crystal & case & method & remark & hole mass (harmonic mean over directions) [m_e] \\
\hline
anatase HfO2 & (001)-plane biaxial strain: -0.5% & vdW-DF & doubtful & 1.918 \\